Task: estimate the optB88-vdW//r²SCAN+rVV10 result for the reaction MoO2Br* + H2 → MoHOBr(OH)* on amorphous SiO2 with 4.1 OH per nm², carrying the product of O-H* + MoO2Br2 → O-MoO2Br* + HBr (1.45 nm² cell) (remark: not checked against measurements; a lower path may exist; one patch of a glass that a learned potential made; the slab has a lower form).
Answer: transition-state energy relative to the adsorbed state 1.62 eV and E_TS − E(separated reactants) 1.44 eV

Task: estimate the RPBE//r²SCAN+rVV10 result for the etch step (*Si)2(*SiCl)SiCl + HF(g) → (*Si)2SiClF + *SiHCl (HF breaking the Si-Si dimer bond) on (2×1) Si(100) with one chlorine atom chemisorbed on each atom of the surface dimers (1.18 nm² surface cell) (remark: r2SCAN+rVV10 missed its lab check on barriers).
Answer: ΔE‡ relative to the adsorbed reactants 2.05 eV, relative TS energy (separated reactants = 0) 2.07 eV and activation energy of the reverse reaction 1.85 eV